Calculated properties

[RPBE ΔSCF on r2SCAN+rVV10 geometries] 0.25 ML O(hcp)/Ru(0001)-(2×2), surface Ru atom (bonded to O and 9 Ru, and to Cl of the adsorbate; 1.1 Å below the adsorbate-free surface's top heavy atom; one of 2 alike) beside the adsorbed product of the step HfCl4 → HfCl3* + Cl*, coverage 0.99 per nm² (remark: its lab check passed, but had no case like this; the product may have lower forms): binding energy Eb of the ruthenium 3d5/2 level with respect to the Fermi energy after calibration to one experimental line = 280.09 eV, ΔEB(Ru 3d5/2) relative to the substrate line = 0.09 eV
[r2SCAN ΔSCF on r2SCAN+rVV10 geometries] clean (110)-oriented RuAl surface, surface Ru atom (bonded to 6 Al and 4 Ru, and to Si and Cl of the adsorbate; 0.2 Å above the adsorbate-free surface's top heavy atom; one of 2 alike) beside reacted Si2Cl6 (split into Cl3Si2 (on Ru) and 3 × Cl (on Al and Ru)), coverage 1.00 per nm² (remark: its lab check passed, but had no case like this; its calibration, in a metal, may not carry over; other products may be lower): binding energy Eb of the ruthenium 3d5/2 level with respect to the Fermi energy after calibration to one experimental line = 279.04 eV